Simulation summary

Task: estimate the RPBE ΔSCF on r2SCAN+rVV10 geometries result for a surface Co atom (bonded to 9 Co, and to Al of the adsorbate; 0.2 Å above the adsorbate-free surface's top heavy atom; one of 2 alike) beside the adsorbed product of the step AlHMe2 → AlMe2* + H* on pristine Co(0001) (θ = 1.19 nm⁻²) (remark: its lab check passed, but had no case like this; its calibration, in a metal, may not carry over; the product may have lower forms; about the mean of a spin-split line).
Answer: EB(Co 2p3/2) (EF = 0, calibrated to one experimental line) 778.16 eV

Task: estimate the r2SCAN ΔSCF on r2SCAN+rVV10 geometries result for a Co atom (in C5H5Co; bonded to 5 C, and to 4 W of the surface) of the adsorbed product of the step Co(C5H5)(CO)* → Co(C5H5)* + CO* (earlier: CoCp(CO)2 dissociates at its bond to CO) on bare W(110) (coverage 0.88 per nm²) (remark: its lab check passed, but had no case like this; its calibration, in a metal, may not carry over; the product may have lower forms; less sure for a transition metal in a compound).
Answer: EB(Co 2p3/2) (EF = 0, calibrated to one experimental line) 778.72 eV

Task: estimate the r2SCAN ΔSCF on r2SCAN+rVV10 geometries result for a Co atom (bonded to 5 C, and to Cu of the surface; one of 2 alike) of intact adsorbed Co2(CO)8 on pristine Cu(111) (θ = 1.14 nm⁻²) (remark: its lab check passed, but had no case like this; its calibration, in a metal, may not carry over; at best metastable, as a reacted form is lower; less sure for a transition metal in a compound).
Answer: EB(Co 2p3/2) (EF = 0, calibrated to one experimental line) 779.55 eV